Calculated properties

r2SCAN meta-GGA run on interstitial H near the interface of nitrided SiO2 on Si0.75Ge0.25(110) strained to Si, site in a-SiO₂ at 0.5 Å from interface no. 1, bound to 1 N in the +1 state and to 1 Si in the -1 state (remark: one site in one model; a metastable level in HSE06; the H stays a proton, with its electrons on the stack's own atoms; the same calculation in HSE06 missed its lab check) finished: 0/-1 trap level above the Si₀.₇₅Ge₀.₂₅ valence band edge = 0.38 eV